Simulation summary

[DFT-PBEsol] zb-GaN:Ca,Ge with Ca on 12.5% and Ge on 12.5% of cation sites, fully relaxed, single Ga₃₆Ca₆Ge₆N₄₈ SQS (remark: not checked against measurements): cell parameter a = 4.578 Å
[RPBE ΔSCF on r²SCAN+rVV10 geometries] Pt(111)-(2×2) with 0.25 ML of O in fcc sites, O atom (in C8H10O2Ru; bonded to C; the lower in binding energy of 2 such) of the adsorbed product of the step Ru(dmbd)(CO)3 → Ru(dmbd)(CO)2* + CO* (dmbd = 2,3-dimethylbutadiene), adsorbed at an areal density of 0.94/nm² (remark: not checked against measurements; the program warned about the relaxation's electronic state; the product may have lower forms): vacuum-referenced O 1s BE shift (WF of the adsorbate-free surface added) from O bound to C in Ru(DMBD)(CO)₃ vapor = -2.42 eV
[HSE06 at r²SCAN's lattice] diamond cubic Si [Fd-3m], S on Si's site next to Te on Si's site, charge 0, C3v symmetry, atom: the defect's S, with 3 Si as neighbours: highest single-atom vibrational wavenumber in a 64-site cell with one k-point and all other atoms frozen = 278 cm-1
[rev-vdW-DF2] SiH₂I₂* → SiH₂I* + I* on F-precovered, Si-terminated NbSi₂(101̄2) (16.3 F/nm²), periodic surface cell of 1.53 square nanometres (remark: not checked against measurements; the surface itself rearranges; it may split as it lands; the layer rearranges into a higher form than its reference, and a lower one may exist; an adsorbed state may be short-lived; the layer has a lower arrangement that the search missed; may include a further rebuilding of the surface): reaction energy for separately adsorbed reactants and products = 0.99 eV
[DFT (r2SCAN)] amorphous In-Ga-Zn oxide (In:Ga:Zn = 10:1:1), O atom (bonded to 3 In; 3.18 Å from the defect) at an O vacancy (charge +2; the missing O was bonded to 4 In; nearest metals In at 2.2 Å, In at 2.4 Å, In at 2.7 Å, In at 2.8 Å and In at 3.5 Å) (remark: not checked against measurements; a learned potential made the glass; without the cell's charged background, about 0.2 eV higher per unit of positive charge; with the core hole its sign may differ): initial-state contribution to the O 1s binding energy shift from the average over O atoms in the defect-free film = 0.20 eV, O 1s BE shift (initial state only, same atom, defective minus pristine) = 0.49 eV
[PBEsol on rescaled r²SCAN geometries] Ni₂Al₃ [P3̄m1, #164], F trapped at a vacancy of Ni, F coordinated by 2 Al (remark: not checked against measurements): binding energy of interstitial fluorine to the vacancy excluding ZPE (positive for attraction) = 0.94 eV, Eb(F–vacancy) for interstitial F (positive = bound, incl. r²SCAN ZPE) = 0.95 eV
[rev-vdW-DF2] OH-terminated α-cristobalite SiO₂(101) with 4.9 single Si-OH groups per nm², band of the antisymmetric Si-O stretch of O bonded to two Si (one mode per cell) at the reacting site before the step O-SiMe3* + BCl3 → O-BCl2* + SiMe3Cl (earlier: SiMe3(NMe2) binds at O-H and loses NMe2 as HNMe2), slab model with a cell area of 1.6 nm²: average interatomic distance in the bonds that stretch = 1.640 Å
[DFT (r2SCAN)] polar o-ZrO₂ with 6.25% of the cations replaced by In and 1.56% of the O sites left vacant as compensation, (001) epitaxial film, biaxial strain of +2%, alloy modelled by one Zr₃₀In₂O₆₃ SQS, spatially uniform switching via a tetragonal structure (remark: not checked against measurements; the tetragonal structure is no minimum here, so the path may pass by others): switching barrier Eb = 28.0 meV per formula unit, energy of the polarization-reversed state with respect to the starting state, for a fixed dopant arrangement = 2.2 meV per formula unit, spontaneous polarisation along c, taken as half the switched charge = 39.4 μC/cm²